First-principles data

With HSE06-D3(BJ)//r2SCAN+rVV10 with a CCSD(T) cluster correction, we obtain for the etch step H2O2(g) → OH (on the site's neighbour Si) + OH (on the site's own Si), with the surface's Si-Si parted (the first reaction of H2O2 near the Si-O back bond of (*O)2(*SiH)SiH; O inserted in two of its back bonds) on Si(100)-(2×1), with one H on each dimer atom (1.18 nm² cell) (remark: not checked against measurements) an adsorption energy before reaction (negative if bound) of -0.26 eV and a reaction energy (from the separated reactants to the product) of -6.13 eV.
With rev-vdW-DF2//r2SCAN+rVV10, we obtain for the reaction O-Si(nPr)(OMe)2* + H → O-Si(nPr)(OMe)* + MeOH (ligand's removal by a hydrogen atom; following O-H* + Si(nPr)(OMe)3 → O-Si(nPr)(OMe)2* + MeOH; the grafted Si is bonded to one O of the surface) on α-cristobalite SiO2(101) with single silanols (one OH per surface Si) at 4.9 per nm² (periodic surface cell, 1.63 nm²) (remark: not checked against measurements) an adsorption energy before reaction (negative if bound) of -0.05 eV, a reaction energy (from the separated reactants to the separated products) of 0.61 eV, a reaction energy (from the separated reactants to the adsorbed products, before desorption) of 0.24 eV and a desorption energy of the gaseous product of 0.37 eV.